DFT results

compound & symmetry & system & theory & average linear CTE (300–600 K, MD with a universal MLIP) [ppm/K] \\
\hline
Ag$_{17}$In$_{9}$ & Cm & temperature: 600 & PET-MAD, by classical dynamics & 32.9 \\